1. SnGe2SiO8 (C2): GW (G0W0 from PBE) calculated E_g^dir 5.463 eV
2. Sr2HfSnO6 (C2/m): DFT (PBE) calculated E_g^dir 4.260 eV